Crystal & Symmetry & Method & Absorption cross section per unit volume of a small sphere in water from 400 to 700 nm [μm²/μm³] & Absorption cross section per unit volume of a small sphere in water from 700 to 1350 nm [μm²/μm³] \\
\hline
Cu2InAl3 & P-4m2 & r2SCAN meta-GGA & 9.8 & 6.5 \\
Ti4InAlN2 & P-6m2 & r2SCAN meta-GGA & 14 & 5.5 \\
Fe2In2O7 & Fd-3m & r2SCAN+U & 12 & 11 \\
CoIr2 & Immm & r2SCAN meta-GGA & 7.7 & 2.7 \\
Ta6NiRu5 & Immm & r2SCAN meta-GGA & 9.5 & 5.4 \\
V5RhGe2 & P-4m2 & r2SCAN meta-GGA & 12 & 2.9 \\
BaInSn6 & Amm2 & r2SCAN meta-GGA & 12 & 2.8 \\
Pd2RuSe2 & Ibam & r2SCAN meta-GGA & 14 & 4.8 \\
Y3Rh4In7 & C2/m & r2SCAN meta-GGA & 20 & 5.1 \\
TiNb12Al3 & Pmmm & r2SCAN meta-GGA & 12 & 3.6 \\
Ta2PtAl & Immm & r2SCAN meta-GGA & 14 & 3.9 \\
RhIn6Bi2 & P-62m & r2SCAN+rVV10 & 11 & 3.0 \\
half-Heusler UPtSn & - & r2SCAN meta-GGA & 12 & 3.6 \\
HfZr2Al & P4/mmm & r2SCAN meta-GGA & 15 & 4.8 \\
Sr3In & P4/mmm & r2SCAN meta-GGA & 52 & 7.1 \\
CuAg2Au2Zn & Pmc2_1 & r2SCAN meta-GGA & 28 & 1.2 \\
Nb5Pt4Au & P4/mmm & r2SCAN meta-GGA & 13 & 4.0 \\
Ti2VAl & P4/mmm & r2SCAN meta-GGA & 11 & 4.3 \\
Ir5Ga & Cmmm & r2SCAN meta-GGA & 9.0 & 2.5 \\
La2AgGa10 & I4/mmm & r2SCAN meta-GGA & 10 & 3.5 \\
TiSnSe2 & P6_3/mmc & r2SCAN meta-GGA & 21 & 7.0 \\
Sr2PdPt3In4 & P-4m2 & r2SCAN meta-GGA & 29 & 5.1 \\
RhPd3Pt2 & P4/mmm & r2SCAN meta-GGA & 11 & 2.2 \\
Y2Ga3Al3 & Pmmm & r2SCAN meta-GGA & 9.1 & 4.7 \\
Ba2Zn4GeSi3 & P-4m2 & r2SCAN meta-GGA & 11 & 6.9 \\
V5Si3 & I4/mcm & r2SCAN meta-GGA & 12 & 4.1 \\
Ag5ZnAl6 & C2/m & r2SCAN meta-GGA & 9.9 & 2.6 \\
LaAu3Ga2 & C2/m & r2SCAN meta-GGA & 23 & 4.9 \\
Nd3Ni13B2 & P6/mmm & r2SCAN meta-GGA & 16 & 4.0 \\
La5YCu6 & Immm & r2SCAN meta-GGA & 22 & 7.7 \\
La2RhPtGe4 & Amm2 & r2SCAN meta-GGA & 18 & 7.1 \\
Ti2CoRh & Fm-3m & r2SCAN meta-GGA & 8.9 & 6.3 \\